{"compound": "Hf₅IrNi₂", "space_group": "Fmmm", "method": "rev-vdW-DF2", "D(E) averaged from about 0.4 eV below to about 0.4 eV above EF [states/eV per atom]": 1.003}
{"compound": "Pt5AuZn2", "space_group": "Pbam", "system": "neutral Au vacancy, 32-atom cell", "method": "r2SCAN meta-GGA", "D(E) averaged from about 0.4 eV below to about 0.4 eV above EF [states/eV per atom]": 0.720}
{"compound": "Hf₃ZrS₇Te", "space_group": "P3m1", "system": "selenium on the sulfur site (site 4 of 7), 1 of 28 replaced", "method": "r²SCAN+D3(BJ)", "D(E) averaged from about 0.4 eV below to about 0.4 eV above EF [states/eV per atom]": 0.160}
{"compound": "Y₆RuRh₅", "space_group": "Cmmm", "method": "r²SCAN+SOC", "D(E) averaged from about 0.4 eV below to about 0.4 eV above EF [states/eV per atom]": 0.389}
{"compound": "Mg₂GaGe", "space_group": "P2₁/m", "system": "neutral gallium self-interstitial, periodic cell with 32 atoms", "method": "SG4", "D(E) averaged from about 0.4 eV below to about 0.4 eV above EF [states/eV per atom]": 0.306}
{"compound": "ZrAl₁₇B₃₆", "space_group": "R-3m", "method": "DFT-LDA", "D(E) averaged from about 0.4 eV below to about 0.4 eV above EF [states/eV per atom]": 0.116}
{"compound": "La₃CoBi", "space_group": "R-3m", "system": "silicon on the bismuth site, 1 of 7 replaced", "method": "vdW-DF3-opt1", "D(E) averaged from about 0.4 eV below to about 0.4 eV above EF [states/eV per atom]": 0.885}
{"compound": "Sc2Zr3C4", "space_group": "C2/m", "method": "r²SCAN+SOC", "D(E) averaged from about 0.4 eV below to about 0.4 eV above EF [states/eV per atom]": 0.357}
{"compound": "SrCoGa₅", "space_group": "P4/mmm", "system": "aluminum on the gallium site (12-fold site), 1 of 20 replaced", "method": "r²SCAN+SOC", "D(E) averaged from about 0.4 eV below to about 0.4 eV above EF [states/eV per atom]": 0.402}
{"compound": "CuNi₅Te₈", "space_group": "I-4m2", "system": "magnesium on the nickel site (4-fold site), 1 of 10 replaced", "method": "GAM", "D(E) averaged from about 0.4 eV below to about 0.4 eV above EF [states/eV per atom]": 0.686}
{"compound": "ScGe", "space_group": "Pnma", "system": "Pb substituting for Ge, 25% Pb", "method": "DFT-LDA", "D(E) averaged from about 0.4 eV below to about 0.4 eV above EF [states/eV per atom]": 0.569}
{"compound": "Fe₆In₂Sn₃Pb", "space_group": "Imm2", "method": "GGA-PBEsol", "remark": "not the ground state", "D(E) averaged from about 0.4 eV below to about 0.4 eV above EF [states/eV per atom]": 0.687, "spin polarization ratio near the Fermi energy [%]": -40.34, "Hill shear modulus [GPa]": 62.64, "E_VRH [GPa]": 158.0, "maximum phonon frequency at Γ (simulation cell) [1/cm]": 266.0, "maximum site-projected spin moment [μB]": 1.891}
{"compound": "Rh₄PtAl₅", "space_group": "P4/mmm", "system": "neutral rhodium-site vacancy (site 1 of 2), periodic cell with 40 atoms", "method": "optPBE-vdW", "D(E) averaged from about 0.4 eV below to about 0.4 eV above EF [states/eV per atom]": 0.332}
{"compound": "CeMo₂CSi₂", "space_group": "P4/mmm", "system": "neutral silicon-site vacancy, periodic cell with 24 atoms", "method": "HSE06 hybrid DFT", "D(E) averaged from about 0.4 eV below to about 0.4 eV above EF [states/eV per atom]": 0.514}
{"compound": "Sn2Si4C3Ge3", "space_group": "P1", "system": "neutral Sn-on-Ge antisite (next to 3 Si and 1 Sn), 24-atom cell", "method": "r2SCAN meta-GGA", "D(E) averaged from about 0.4 eV below to about 0.4 eV above EF [states/eV per atom]": 0.183}
{"compound": "La₄Ga₂Al", "space_group": "R-3m", "system": "tin on the gallium site, 1 of 8 replaced", "method": "GGA-PBEsol", "D(E) averaged from about 0.4 eV below to about 0.4 eV above EF [states/eV per atom]": 0.907}
{"compound": "Co₂Al₃Si", "space_group": "Fd-3m", "system": "neutral carbon interstitial, periodic cell with 24 atoms", "method": "r²SCAN+rVV10", "D(E) averaged from about 0.4 eV below to about 0.4 eV above EF [states/eV per atom]": 0.439}
{"compound": "C40 NbSi₂", "space_group": "P6₂22", "method": "DFT-LDA", "D(E) averaged from about 0.4 eV below to about 0.4 eV above EF [states/eV per atom]": 0.324}
{"compound": "Ti5V3Al2N6", "space_group": "P3m1", "system": "Bi substituting for Ti (site 2 of 5), 5% Bi", "method": "r²SCAN+D3(BJ)-ATM", "D(E) averaged from about 0.4 eV below to about 0.4 eV above EF [states/eV per atom]": 0.510}
{"compound": "La3Ir4P4", "space_group": "Immm", "method": "r2SCAN meta-GGA", "D(E) averaged from about 0.4 eV below to about 0.4 eV above EF [states/eV per atom]": 0.353}
{"compound": "Ba₅SrMg₄", "space_group": "P4/mmm", "method": "vdW-DF3-opt1", "D(E) averaged from about 0.4 eV below to about 0.4 eV above EF [states/eV per atom]": 1.105}
{"compound": "Au₂Cu₃InSn₆", "space_group": "R-3", "method": "optB86b-vdW", "D(E) averaged from about 0.4 eV below to about 0.4 eV above EF [states/eV per atom]": 0.389}
{"compound": "Sc6Ga2O", "space_group": "Fm-3m", "method": "GGA-PBEsol", "D(E) averaged from about 0.4 eV below to about 0.4 eV above EF [states/eV per atom]": 0.967, "Hill shear modulus [GPa]": 48.61, "E_VRH [GPa]": 122.9, "second-order elastic constant C11 [GPa]": 138.5, "second-order elastic constant C12 [GPa]": 61.14, "second-order elastic constant C44 [GPa]": 56.64}
{"compound": "Ba3Mg2In7", "space_group": "R-3m", "method": "HSE06 hybrid DFT", "D(E) averaged from about 0.4 eV below to about 0.4 eV above EF [states/eV per atom]": 0.399}